{"compound": "monoclinic HfO2", "system": "Ta_Hf, charge 0, spin 1/2, about C1 symmetry, nucleus: Hf with 7 O at 2.05 to 2.25 Å, 3.44 Å from the atom with the most spin", "method": "DD-PBE0 on HSE06 geometries", "∫(ρ↑ − ρ↓) dV over the atom's Voronoi cell [electrons]": 0.009}
{"compound": "(100)-oriented δ-ZnCl2 surface", "system": "reaction Zn(C2H5)2* → Zn vacancy + Zn(C2H5)2(g) at a top Zn atom (originally bonded to 4 Cl), lateral cell area of 1.82 nm²", "method": "HSE06-D3(BJ)//r2SCAN+rVV10", "remark": "not checked against measurements; a state may be metastable", "desorption energy of the etching product [eV]": 1.52}
{"compound": "(0001) surface of β-Si3N4 terminated by OH (6.0 nm⁻²) and NH (6.0 nm⁻²)", "system": "etch step (*N)2(*NH)SiF + H2O(g) → (*N)2SiF(OH)···*NH2 (H2O adding across the Si-N back bond (to *NH)), periodic slab with a lateral area of 1.50 nm²", "method": "r2SCAN+rVV10", "remark": "not checked against measurements; the surface is metastable, as it has a lower form", "E_ads of the reactant (negative if bound) [eV]": -0.61, "ΔE (separated reactants → product) [eV]": 0.54}
{"compound": "bare Co(0001)", "system": "reaction MoCp2H2 → C10H11Mo* + H* (by C-H scission; MoCp2H2 = bis(cyclopentadienyl)dihydridomolybdenum), 0.84 nm² cell", "method": "r2SCAN+rVV10", "remark": "not checked against measurements", "adsorbed-product state energy with respect to the isolated reactants [eV]": -2.30}
{"compound": "dissociation of adsorbed AlCl3F into AlCl3* and F* on Al-terminated Al3Ti(110)", "method": "harmonic transition-state theory on optB88-vdW//rev-vdW-DF2", "remark": "the same calculation in rev-vdW-DF2 missed its lab check on barriers", "log10(k_1/s⁻¹), forward step, T = 200 °C": 10.3, "log10(k_1/s⁻¹), forward step, T = 300 °C": 10.7, "log10(k_1/s⁻¹), forward step, T = 400 °C": 11.1, "log10 of the reverse rate constant in s⁻¹ at 300 °C, per site at unit coverages": 9.8}
{"compound": "stepped Mo(321) with one Mo atom at a depth of 0.7 Å replaced by Mn", "method": "rev-vdW-DF2", "remark": "this method missed its lab check on pure metals", "substitution energy relative to an isolated Mn atom and bulk Mo [eV]": -3.80}
{"compound": "NH2 on Si(100)-(2×1) with each dimer atom capped by a single F", "system": "molecular adsorption, coverage 0.85 nm⁻²", "method": "r2SCAN+rVV10", "remark": "at best metastable, as a reacted form is lower in r2SCAN+rVV10; a bond of the surface opens; some Bader basins are ill defined", "Bader charge on the adsorbate (net, positive for electron loss) [e]": -0.71}
{"compound": "He–Al pair (neutral atoms, isolated)", "system": "pair energy minus the sum of the isolated-atom energies, lowest state found", "method": "scalar-relativistic Hartree-Fock", "remark": "not checked against measurements", "V(r = 0.25 Å) [eV]": 430.0, "V(r = 0.3 Å) [eV]": 302.1, "V(r = 0.35 Å) [eV]": 225.1, "V(r = 0.4 Å) [eV]": 174.7, "V(r = 0.45 Å) [eV]": 138.0, "V(r = 0.5 Å) [eV]": 109.1}
{"compound": "rock salt-type GaN:Ca,Hf (12.5% Ca, 12.5% Hf, relative to all cations)", "system": "zero external stress, random alloy modelled by one Ga36Ca6Hf6N48 SQS", "method": "LDA", "remark": "the same calculation in r2SCAN+rVV10 missed its lab check", "energy relative to the wurtzite phase [meV per formula unit]": 434.9}
{"compound": "Ta", "space_group": "Im-3m, cubic", "system": "freestanding 3.98 nm (110) film, 17 monolayers, 300 K, transport along [001]", "method": "PBEsol on rescaled r2SCAN geometries", "remark": "not checked against measurements", "ballistic conductance per unit width at E − E_F = -0.2 eV [G₀/nm]": 96.8, "ballistic conductance per unit width at E − E_F = -0.1 eV [G₀/nm]": 92.4, "ballistic conductance per unit width at E − E_F = +0.1 eV [G₀/nm]": 82.3, "ballistic conductance per unit width at E − E_F = +0.2 eV [G₀/nm]": 77.7}
{"compound": "RuAl", "space_group": "Pm-3m, cubic", "system": "N atoms randomly occupying interstitial sites, defect-to-lattice-site ratio 11.8:100", "method": "LDA on PBEsol geometries", "g(E_F), electronic density of states per atom at the Fermi level [states/(eV atom)]": 0.41}
{"compound": "Co3B", "space_group": "Pnma, orthorhombic", "method": "r2SCAN+rVV10//rev-vdW-DF2", "remark": "not checked against measurements", "formation enthalpy at 298 K including harmonic vibrational contributions [eV/atom]": -0.144}